DFT results

When rhombohedral Cd5SSeTe3 (R3m) (+1.6% uniaxial strain along [0001]) is calculated with DD-r2SCANH, the computed band gap is 1.22 eV.
We ran PBEsol on rhombohedral calcium copper silicide (Ca2Cu3Si) (R-3m) (on the lattice of Ca2Ir3Si) and found that its phonon-limited resistivity at 300 K is 17.6 μΩ cm.
We ran r2SCAN on tetragonal Ti-Ir-Rh-Al compound TiIrRhAl (I-4m2) and found that its volume is 14.1 Å³ per atom.
We ran rev-vdW-DF2 on La4Ag3Zn (P4/mmm) (at 8 GPa) and found that its volume is 23.9 Å³ per atom.